{"compound": "HfTa7C8", "space_group": "P2/m", "method": "hybrid DFT (HSE06)", "DOS near EF (about ±0.4 eV) [states/eV per atom]": 0.252}